## polar orthorhombic (Pca21) HfO2 with La on 6.25% of the cation sites, compensating vacancies on 1.56% of the O sites and uncompensated vacancies on 3.12% of the O sites, stress-free, one quasi-random Hf30La2O61 cell, uniform polarization reversal through the tetragonal structure
HSE06 on r²SCAN+rVV10 geometries results
remark: not checked against measurements; an electronic state is unsure; the tetragonal structure is distorted
polarization switching barrier: 81.4 meV per formula unit

## 4H-SiC (P63mc) with Mg on 1.56% of the C sites (7.6×10²⁰ cm⁻³), periodic array of neutral dopants, site beside 4 Si (hexagonal), at the undoped r2SCAN lattice, site symmetry m, no spin-orbit coupling
HSE06 on r²SCAN geometries results
remark: not checked against measurements; another form is close in energy, and other methods may prefer it
unfolded valence-band dispersion velocity relative to the undoped valence band, at the energy where one hole per dopant would be accommodated: 0.86
unfolded VB spectral weight retention at the one-hole-per-dopant level: 80 %
Mg share of the valence band at the Fermi level for one hole per dopant: 0.5 %
fraction of undoped valence-band states on the atom that the dopant replaces, at E<sub>F</sub> for one hole per dopant: 1.2 %